Au4 Cl1 K2 Rb3 (R-3m) was studied in HSE06, where its computed direct gap Eg^dir equals 2.49 eV.